AlPd$_2$Mg$_2$ [C2/c, #15] by r²SCAN → perceptual lightness L* 86, a* 0.00, CIELAB b* 7, chroma C* 7
Cu2Ag2Au5 [C2/m] by r²SCAN → perceptual lightness L* 85, a* 2, CIELAB b* 13, chroma C* 13
Ti3NbPd2 [P4/mmm] by r²SCAN → perceptual lightness L* 78, a* 5, CIELAB b* 6, chroma C* 7
Pt$_3$Tm$_5$ [P6$_3$/mcm, #193] by r²SCAN → perceptual lightness L* 80, a* 1, CIELAB b* 3, chroma C* 3
Zn$_3$CuRh [Cmcm, #63] by r²SCAN → perceptual lightness L* 78, a* 3, CIELAB b* 9, chroma C* 9
PdNaH$_3$ [Pm-3m, #221] by r²SCAN → perceptual lightness L* 87, a* -6, CIELAB b* -5, chroma C* 8
CaY4Te5 [I4/m] by r2SCAN+rVV10 → perceptual lightness L* 44, a* 25, CIELAB b* 1, chroma C* 25
Ta3NbW [C2/m] by r²SCAN → perceptual lightness L* 75, a* 1, CIELAB b* 0.00, chroma C* 1
Al$_8$Y$_3$La [P3m1, #156] by r²SCAN → perceptual lightness L* 81, a* 0.00, CIELAB b* 0.00, chroma C* 0.00
AlInZn [Pm, #6] by r²SCAN → perceptual lightness L* 91, a* 0.00, CIELAB b* -1, chroma C* 1
La3TiSb5 [P63/mcm] by r2SCAN+rVV10 → perceptual lightness L* 74, a* 4, CIELAB b* -1, chroma C* 4
RuSnSe [P2$_1$/c, #14] by r²SCAN → perceptual lightness L* 72, a* -1, CIELAB b* -2, chroma C* 2
Nb$_3$Bi$_2$Se$_6$ [P6$_3$/mcm, #193] by r2SCAN+rVV10 → perceptual lightness L* 68, a* 0.00, CIELAB b* -1, chroma C* 1
RhTa$_6$Sb [Pm-3, #200] by r²SCAN → perceptual lightness L* 84, a* 0.00, CIELAB b* 7, chroma C* 7
Ti$_3$LiN$_4$ [Cmmm, #65] by r²SCAN → perceptual lightness L* 66, a* -3, CIELAB b* -5, chroma C* 6
Sr2MgCu4Ga3 [P-4m2] by r²SCAN → perceptual lightness L* 87, a* -4, CIELAB b* 10, chroma C* 11